monoclinic hafnium dioxide, Ba_Hf–C_O complex, charge +1, spin 1/2, on the O site with 3 Hf at a mean 2.08 Å, about C1 symmetry, nucleus: Hf with 6 O at 2.07 to 2.22 Å and 1 C at 2.37 Å, 2.37 Å from the atom with the most spin by r2SCAN on HSE06 geometries (remark: this charge is never the stable one) → site spin magnetisation (Voronoi-cell integration) 0.013 electrons